r2SCAN+rVV10 run on vacuum-separated HfO2 (011) slab containing 7 cation planes and constructed from the non-centrosymmetric orthorhombic structure (space group Pca2_1), polar axis ∥ c, adsorbate-free (remark: not checked against measurements; it may have no barrier to the lower form; only metastable) finished: cation-plane spacing d(1–2), numbered inwards from the face at the positive end of the polarisation = 1.347 Å, cation-plane spacing d(2–3), numbered inwards from the face at the positive end of the polarisation = 2.017 Å, cation-plane spacing d(3–4), numbered inwards from the face at the positive end of the polarisation = 1.754 Å, cation-plane spacing d(4–5), numbered inwards from the face at the positive end of the polarisation = 1.743 Å, cation-plane spacing d(5–6), numbered inwards from the face at the positive end of the polarisation = 1.935 Å, cation-plane spacing d(6–7), numbered inwards from the face at the positive end of the polarisation = 1.499 Å
r2SCAN+rVV10 run on vacuum-separated ZrO2 (001) slab containing 6 cation planes and constructed from the non-centrosymmetric orthorhombic structure (space group Pca2_1), polar axis along c, under -1.5% biaxial strain, 1 OH⁻ adsorbed on the positive surface and 1 H⁺ on the negative surface per 26 Å² cell (remark: not checked against measurements) finished: cation-plane spacing d(1–2), numbered inwards from the face at the positive end of the polarisation = 2.480 Å, cation-plane spacing d(2–3), numbered inwards from the face at the positive end of the polarisation = 2.559 Å, cation-plane spacing d(3–4), numbered inwards from the face at the positive end of the polarisation = 2.558 Å, cation-plane spacing d(4–5), numbered inwards from the face at the positive end of the polarisation = 2.577 Å, cation-plane spacing d(5–6), numbered inwards from the face at the positive end of the polarisation = 2.546 Å